Calculations on the gas-phase ion-pair formation e⁻ + RhCp(C2Me2)(CO) → Rh(C2Me2)(CO)⁺ + Cp⁻ + e⁻ (C2Me2: 2-butyne) with PBE0-D3(BJ)//ωB97X-D3(BJ) (remark: not checked against measurements) yield a 0 K thermochemical threshold energy of 8.38 eV.